r²SCAN gives a neutral H interstitial in RhAsP [P1] (36-atom cell) a largest shift of a host atom of 0.170 Å.
r²SCAN predicts that a neutral F self-interstitial in trigonal TiInNaF6 [P312] (calculated in a cell of 27 atoms) has a largest shift of a host atom of 1.327 Å.